Simulation summary

rev-vdW-DF2 predicts that BaPbI [R-3m] has a C44 of 8.96 GPa and a Poisson's ratio (Hill) of 0.303.
PET-OMat-S (machine-learned potential) gives ZrCu2Si2 [I4/mmm] a C44 of 78.02 GPa, a Poisson's ratio (Hill) of 0.287, a polycrystalline P-wave velocity of 6.119 km s⁻¹, a transverse acoustic velocity vT in polycrystalline form of 3.344 km s⁻¹ and a Debye temperature ΘD from the average sound velocity of 455.6 K.
SevenNet-l3i5 (machine-learned potential) predicts that SrZrO2Te [P4mm] has a C44 of 10.43 GPa, a Poisson's ratio (Hill) of 0.354, a polycrystalline P-wave velocity of 4.517 km s⁻¹, a transverse acoustic velocity vT in polycrystalline form of 2.149 km s⁻¹ and a Debye temperature ΘD from the average sound velocity of 255.8 K.
SevenNet-0 (machine-learned potential) gives Ti2Rh2AsP [P-4m2] a C44 of 16.03 GPa, a Poisson's ratio (Hill) of 0.443, a polycrystalline P-wave velocity of 5.038 km s⁻¹, a transverse acoustic velocity vT in polycrystalline form of 1.618 km s⁻¹ and a Debye temperature ΘD from the average sound velocity of 215.2 K.
PET-OMat-S (machine-learned potential) predicts that Hf2W3Pt [R-3m] has a C44 of 74.30 GPa, a Poisson's ratio (Hill) of 0.336, a polycrystalline P-wave velocity of 4.396 km s⁻¹, a transverse acoustic velocity vT in polycrystalline form of 2.187 km s⁻¹ and a Debye temperature ΘD from the average sound velocity of 278.4 K.
DFT-LDA gives PtPb2 [Fm-3m] a C44 of 9.69 GPa, a Poisson's ratio (Hill) of 0.418, a polycrystalline P-wave velocity of 2.864 km s⁻¹, a transverse acoustic velocity vT in polycrystalline form of 1.073 km s⁻¹ and a Debye temperature ΘD from the average sound velocity of 124.3 K.
PET-OMat-S (machine-learned potential) gives Ga3AlP3Sb [R3m] a C44 of 34.99 GPa, a Poisson's ratio (Hill) of 0.251, a theoretical Vickers hardness (Hv, empirical model) of 5.885 GPa, a polycrystalline P-wave velocity of 5.356 km s⁻¹, a transverse acoustic velocity vT in polycrystalline form of 3.089 km s⁻¹ and a Debye temperature ΘD from the average sound velocity of 359.5 K.
MACE-MPA-0 (machine-learned potential) gives TaOsRh2 [P4/mmm] a C44 of 197.2 GPa, a Poisson's ratio (Hill) of 0.274, a polycrystalline P-wave velocity of 5.677 km s⁻¹, a transverse acoustic velocity vT in polycrystalline form of 3.167 km s⁻¹ and a Debye temperature ΘD from the average sound velocity of 426.0 K.
PET-OMat-S+D3(BJ) (machine-learned potential) gives Cd4Mg2STe5 [P3m1] a C44 of 10.05 GPa, a Poisson's ratio (Hill) of 0.365, a polycrystalline P-wave velocity of 3.341 km s⁻¹, a transverse acoustic velocity vT in polycrystalline form of 1.539 km s⁻¹ and a Debye temperature ΘD from the average sound velocity of 162.2 K.
SevenNet-l3i5 (machine-learned potential) predicts that SrCo2Al3 [P6/mmm] has a C44 of 56.07 GPa, a Poisson's ratio (Hill) of 0.315, a polycrystalline P-wave velocity of 5.338 km s⁻¹, a transverse acoustic velocity vT in polycrystalline form of 2.776 km s⁻¹ and a Debye temperature ΘD from the average sound velocity of 358.1 K.
MACE-MPA-0 (machine-learned potential) predicts that Sr2IrAuC [P4/mmm] has a C44 of 9.87 GPa, a Poisson's ratio (Hill) of 0.311, a polycrystalline P-wave velocity of 3.488 km s⁻¹, a transverse acoustic velocity vT in polycrystalline form of 1.826 km s⁻¹ and a Debye temperature ΘD from the average sound velocity of 211.2 K.
GGA-PBEsol predicts that GaB2As2Sb [I-4m2] has a C44 of 85.49 GPa, a Poisson's ratio (Hill) of 0.204, a theoretical Vickers hardness (Hv, empirical model) of 10.95 GPa, a polycrystalline P-wave velocity of 5.901 km s⁻¹, a transverse acoustic velocity vT in polycrystalline form of 3.598 km s⁻¹ and a Debye temperature ΘD from the average sound velocity of 452.1 K.
MACE-MPA-0+D3(BJ) (machine-learned potential) predicts that ordered GaTe0.5S0.5 [P63mc] has a C44 of 11.99 GPa and a Poisson's ratio (Hill) of 0.268.
MACE-MPA-0 (machine-learned potential) gives PbCd2SSe2 [P3m1] a C44 of 22.45 GPa, a Poisson's ratio (Hill) of 0.330, a polycrystalline P-wave velocity of 3.387 km s⁻¹, a transverse acoustic velocity vT in polycrystalline form of 1.708 km s⁻¹ and a Debye temperature ΘD from the average sound velocity of 195.7 K.
GGA-PBEsol predicts that MgCaTe2 [P4/mmm] has a C44 of 20.82 GPa, a Poisson's ratio (Hill) of 0.245, a polycrystalline P-wave velocity of 4.172 km s⁻¹, a transverse acoustic velocity vT in polycrystalline form of 2.425 km s⁻¹ and a Debye temperature ΘD from the average sound velocity of 261.5 K.
PET-OMat-S (machine-learned potential) gives Sr2LaNi [P4mm] a C44 of 6.80 GPa, a Poisson's ratio (Hill) of 0.328, a polycrystalline P-wave velocity of 2.895 km s⁻¹, a transverse acoustic velocity vT in polycrystalline form of 1.465 km s⁻¹ and a Debye temperature ΘD from the average sound velocity of 149.2 K.